Simulation summary

r²SCAN gives an H atom (neighbours Ga at 1.64 Å (which has 3 O), In at 2.11 Å (4 O); nearest O at 2.66 and 2.85 Å) at an O vacancy holding two H (charge +2; as one H on metal and a hydroxyl; the missing O was bonded to 1 In, 1 Ga and 1 Zn; nearest metals Ga at 1.8 Å, In at 2.1 Å, Zn at 2.6 Å, Ga at 3.1 Å and Zn at 3.8 Å) in a-InGaZnO₄ (low density, 4.75 g/cc) (remark: such values missed their lab check, which had only other elements; a learned potential made the glass) a ²H quadrupolar coupling constant (C_Q) of 0.067 MHz and an asymmetry parameter of the nuclear quadrupole interaction of 0.14.